Q: What does r2SCAN meta-GGA give for HfO₂:La,Nb (6.25 and 6.25 cat%, respectively) in the monoclinic P21/c phase (zero pressure, one Hf₂₈La₂Nb₂O₆₄ SQS)?
A: The ⟨ε^S⟩, static relative permittivity is 20.0, the smallest principal component of the clamped static dielectric tensor is 16.1, the intermediate principal clamped static permittivity ε^S is 20.8 and the largest eigenvalue of the static dielectric tensor at fixed strain is 23.0.